Computed values

r2SCAN+rVV10 predicts that the (110) surface plane of In$_2$AsSe (P4/mmm) has a work function of 4.25 eV.
r2SCAN+rVV10 predicts that the (105) surface plane of BeY$_2$C$_2$ (I4/mmm) has a work function of 3.29 eV.
r2SCAN meta-GGA predicts that the (001) surface of SrCu6Si2 (P4/mmm) has a work function of 1.98 eV.
r2SCAN meta-GGA gives the (011) surface plane of Ag$_3$Ti (Pmmn) a work function of 4.31 eV.